First-principles data

We ran GGA-PBEsol on ZnSrBaAs2 (11-20) (P3m1) (4.4 Å film) and found that its surface energy is 0.58 J/m2.